Calculated properties

- copper (Fm-3m), substitutional-interstitial Zn-O pair (Zn on the Cu site), 108-site supercell, pair separation 3.16 Å, 3 common host neighbors, O coordinated by 6 Cu: r²SCAN change in total relaxation volume on association of the two defects -0.3 Å3, maximum displacement d_max of the host atoms 0.19 Å, partial charge on zinc from Bader analysis 0.27 e, d_min(Zn-Cu) 2.52 Å, distance of the zinc atom from its nominal lattice position 0.04 Å, partial charge on oxygen from Bader analysis -1.15 e
- Al (Fm-3m), Ti-N pair (Ti on Al's site and interstitial N), 108-site supercell, 1.92 Å apart, sharing 3 host neighbours, N beside 3 Al: r²SCAN change in total relaxation volume on association of the two defects 1.2 Å3, maximum displacement d_max of the host atoms 0.17 Å, partial charge on titanium from Bader analysis 1.14 e, d_min(Ti-Al) 2.81 Å, distance of the titanium atom from its nominal lattice position 0.04 Å, partial charge on nitrogen from Bader analysis -2.26 e